| crystal | symmetry | case | functional | remark | result | expt. |
|---|---|---|---|---|---|---|
| SrCaGe₂N₄ | I-4 | - | DFT (r2SCAN) | - | elastic constant (C16) -5.5 GPa | - |
| SrCa₂BiN | P4/mmm | - | r²SCAN+rVV10 | - | rms displacement along one axis at 298 K (Sr) 0.091 Å; rms displacement along one axis at 298 K (Ca) 0.104 Å; rms displacement along one axis at 298 K (Bi) 0.093 Å; rms displacement along one axis at 298 K (N) 0.084 Å | - |
| α-NbO₂ | - | - | DFT (r2SCAN) | - | highest phonon frequency 778 cm-1; mean phonon frequency 361 cm-1; Debye temperature of the mean phonon frequency 692 K; widest phonon gap 74 cm-1; zero point energy 67.1 meV/atom; isochoric specific heat at 298 K 0.458 J/(g K) | Debye temperature = 597.1 K (tetragonal, 298 K, from elastic constants, Hill average from single-crystal constants, ultrasonic pulse) |
| InNbO₄ | Pnc2 | negative charge carriers (e⁻) | r²SCAN with spin–orbit coupling | - | highest power factor over relaxation time (300 K) 22 ×10¹⁰ W/(m K² s); highest power factor over relaxation time (600 K) 28 ×10¹⁰ W/(m K² s); highest power factor over relaxation time (900 K) 27 ×10¹⁰ W/(m K² s) | - |
| Co2MnGe | Fm-3m | at 300 K | DFT (r2SCAN) | - | median free path (heat carriers) 27 nm; median speed (heat carriers) 2.8 km/s; median lifetime (heat carriers) 9.8 ps | - |
| BaZnSiO₄ | P6₃ | negative charge carriers (e⁻) | r²SCAN with spin–orbit coupling | - | Seebeck coefficient at 900 K (doping 1e+18 per cm³) -544 μV/K; Seebeck coefficient at 900 K (doping 1e+19 per cm³) -348 μV/K; Seebeck coefficient at 900 K (doping 1e+20 per cm³) -165 μV/K | - |
| BiScSe₃ | P2₁/m | - | r²SCAN with spin–orbit coupling | The undoped crystal's own electrons and holes change the coefficient by 10 μV/K or more up to 10¹⁸ per cm³ at 600 K and up to 10¹⁹ at 900 K, and the second set's often at heavier doping and lower temperature too. Those values hang on the gap, and on giving electrons and holes the same relaxation time. r2SCAN usually makes a gap too narrow. HSE06 gives these bands a gap of 0.84 eV | undoped Seebeck coefficient (third, 300 K) 405 μV/K; undoped Seebeck coefficient (third, 600 K) 309 μV/K; undoped Seebeck coefficient (third, 900 K) 306 μV/K | - |
| AgCu2AsS4 | I-42m | - | r²SCAN with spin–orbit coupling | The undoped crystal's own electrons and holes change the coefficient by 10 μV/K or more up to 10¹⁹ per cm³ at 600 K and up to 10²⁰ at 900 K, and the second set's often at heavier doping and lower temperature too. Those values hang on the gap, and on giving electrons and holes the same relaxation time. r2SCAN usually makes a gap too narrow. HSE06 gives these bands a gap of 1.21 eV | undoped conductivity over relaxation time (a, 300 K) 0.00039 ×10¹⁸ per Ω m s; undoped conductivity over relaxation time (a, 600 K) 0.075 ×10¹⁸ per Ω m s; undoped conductivity over relaxation time (a, 900 K) 0.66 ×10¹⁸ per Ω m s; undoped conductivity over relaxation time (c, 300 K) 0.00058 ×10¹⁸ per Ω m s; undoped conductivity over relaxation time (c, 600 K) 0.078 ×10¹⁸ per Ω m s; undoped conductivity over relaxation time (c, 900 K) 0.55 ×10¹⁸ per Ω m s | - |
| LaGaF₆ | Fm-3m | - | DFT (r2SCAN) | has imaginary modes | electronic permittivity 1.98; ionic permittivity 4.24; refractive index 1.41; birefringence 0.000; reflectance below the gap 0.029; electronic polarisability 8.85 Å³ per formula unit | - |
| KGaH₂ | Cmcm | holes | r²SCAN with spin–orbit coupling | - | Seebeck coefficient at 600 K (doping 1e+18 per cm³) 677 μV/K; Seebeck coefficient at 600 K (doping 1e+19 per cm³) 478 μV/K; Seebeck coefficient at 600 K (doping 1e+20 per cm³) 279 μV/K; Seebeck coefficient at 600 K (doping 1e+21 per cm³) 67 μV/K | - |
| Ba₃P₃N₇ | P2/c | - | DFT (r2SCAN) | - | rms displacement along one axis at 0 K (Ba) 0.036 Å; rms displacement along one axis at 0 K (P) 0.038 Å; rms displacement along one axis at 0 K (N) 0.054 Å | - |
| YbCuAl₂ | R-3m | - | DFT (r2SCAN) | - | energy of formation -0.43 eV/atom | - |
| SmZn₅ | P6/mmm | - | DFT (r2SCAN) | - | phonon energy below which half of the resistivity at 77 K lies 10 meV | - |
| TaPtTe5 | Cmcm | holes | r²SCAN with spin–orbit coupling | The undoped crystal's own electrons and holes change the coefficient by 10 μV/K or more up to 10²¹ per cm³ at 300 K, up to 10²¹ at 600 K and up to 10²¹ at 900 K, and the second set's often at heavier doping and lower temperature too. Those values, of which some even have their sign reversed, hang on the overlap, and on giving electrons and holes the same relaxation time. r2SCAN can close a real gap | Seebeck coefficient at 300 K (doping 1e+18 per cm³) 4 μV/K; Seebeck coefficient at 300 K (doping 1e+19 per cm³) 4 μV/K; Seebeck coefficient at 300 K (doping 1e+20 per cm³) 4 μV/K; Seebeck coefficient at 300 K (doping 1e+21 per cm³) -1 μV/K | - |
| AgGa₅Te₈ | C2 | - | r²SCAN+rVV10 | - | volume 30.7 Å³/atom | - |
| Li₂NiO₃ | C2/m | - | r²SCAN+U with spin–orbit coupling | - | undoped conductivity over relaxation time (best conducting, 900 K) 0.00086 ×10¹⁸ per Ω m s; undoped conductivity over relaxation time (second, 900 K) 0.00040 ×10¹⁸ per Ω m s; undoped conductivity over relaxation time (third, 900 K) 0.00030 ×10¹⁸ per Ω m s | - |